DFT results

- Σ3 (111)[1-10] symmetric tilt grain boundary in CsCl-type NiAl, uniaxial strain along the GB normal at 0 K with no lateral strain, 32-site bicrystal supercell, shortest dimension 4.0 Å, 14 Å between GBs, E<sub>cut</sub> = 450 eV, zero strain at the clean bicrystal length, positive in tension: GGA-PBEsol (remark: not fully relaxed) normal stress at 20.25% strain 17.0 GPa, normal stress at 21% strain 16.0 GPa
- Bi substituting for Al at the Σ7 (321)[-111] symmetric tilt grain boundary in fcc Al, 52-site bicrystal, 4.9 Å wide at its narrowest, GBs every 14 Å, one Bi atom per 0.30 nm² of GB, strained along the GB normal at 0 K with lateral lattice constants fixed, ε = 0 at the pristine bicrystal length, positive = tensile: GGA-PBEsol (remark: not fully relaxed; a rearranged structure's, as it has already given way in part) normal stress at 27% strain 5.5 GPa